First-principles data

1. monoclinic hafnium(IV) oxide, defect pair of a Nb-for-Hf substitution and a vacant O site (Nb$_\text{Hf}$–Va$_\text{O}$), on the O site with 4 Hf neighbours at a mean 2.20 Å, net spin 1 μB at charge -2 and 2 μB at charge -3, in a metastable form at charge -3: DD-r2SCAN (remark: from an extrapolated curve; such barriers missed their lab check, and real ones can be far lower) ΔE$_{b}$ for e⁻ capture (Marcus), initial charge state -2 0.07 eV
2. 2H-aluminium nitride, Zr-for-Al substitution (Zr$_\text{Al}$), net spin 0 μB at charge +1 and 1 μB at charge 0: r2SCAN meta-GGA (remark: such barriers missed their lab check, and real ones can be far lower) ΔE$_{b}$ for e⁻ capture (Marcus), initial charge state +1 0.00 eV
3. α-Al2O3 (R-3c), P on O's site, net spin 0 μB at charge +1 and 1 μB at charge 0: HISS (remark: a lower electronic state was found; other motions may carry the capture; one vibration describes it poorly; such barriers missed their lab check, and real ones can be far lower) hole capture barrier from Marcus theory (initial charge state 0) 0.20 eV
4. β-trisilicon tetranitride, Rh at an interstitial site (Rh$_\text{i}$), net spin 2 μB at charge +1 and 1 μB at charge 0: HSE06 hybrid DFT (remark: such barriers missed their lab check, and real ones can be far lower) ΔE$_{b}$ for e⁻ capture (Marcus), initial charge state +1 0.99 eV, hole capture barrier E$_{b}$ (classical, CCD, initial charge state q = 0) 1.83 eV, hole capture barrier from Marcus theory (initial charge state 0) 1.61 eV
5. alpha-quartz silicon(IV) oxide, Re-for-Si substitution (Re$_\text{Si}$), net spin 1 μB at charge +2 and 2 μB at charge +1: HISS (remark: such barriers missed their lab check, and real ones can be far lower) hole capture barrier from Marcus theory (initial charge state +1) 0.06 eV
6. zinc-blende indium monophosphide (F$\bar{4}$3m), vacant P site (Va$_\text{P}$), net spin 0 μB at charge +3 and 1 μB at charge +2: r2SCAN meta-GGA (remark: one charge is never the lowest (negative U); such barriers missed their lab check, and real ones can be far lower) ΔE$_{b}$ for e⁻ capture (Marcus), initial charge state +3 0.10 eV, hole capture barrier E$_{b}$ (classical, CCD, initial charge state q = +2) 0.07 eV, hole capture barrier from Marcus theory (initial charge state +2) 0.07 eV
7. diamond cubic Si (Fd-3m), S on Si's site next to interstitial H, net spin 0 μB at charge +1 and 1 μB at charge 0: DD-r2SCAN (remark: depends on the cell's size; such barriers missed their lab check, and real ones can be far lower) ΔE$_{b}$ for e⁻ capture (Marcus), initial charge state +1 0.05 eV
8. sinoite (disilicon dinitride oxide), vacant N site (Va$_\text{N}$), net spin 0 μB at charge +1 and 1 μB at charge 0: DD-r2SCAN (remark: the same atoms are lower as another defect; such barriers missed their lab check, and real ones can be far lower) ΔE$_{b}$ for e⁻ capture (Marcus), initial charge state +1 1.34 eV, hole capture barrier E$_{b}$ (classical, CCD, initial charge state q = 0) 1.68 eV, hole capture barrier from Marcus theory (initial charge state 0) 0.97 eV